Crystal, Space group, Case, Theory, Minimum Cd–P interatomic distance in charge state 0 [Å], "Cd off-site displacement, q = 0 [Å]", Minimum Cd–P interatomic distance in charge state -1 [Å], "Cd off-site displacement, q = -1 [Å]"
InAlP2, P-4m2, Cd on In's site, r²SCAN, 2.53, 0.05, 2.55, 0.01